Simulation summary

Crystal, System, Theory, Remark, ²⁷Al Fermi contact coupling A_iso [MHz], b(²⁷Al) = (A∥ − A_iso)/2 [MHz]
2H-AlN, "yttrium at the aluminum position, charge +1, spin 1/2, about Cs symmetry, nucleus: Al with 4 N at 1.85 to 1.91 Å, 1.91 Å from the atom with the most spin, mean of 2 alike", HSE06 hybrid DFT, the isotropic part lacks core polarization, -26.5, 0.76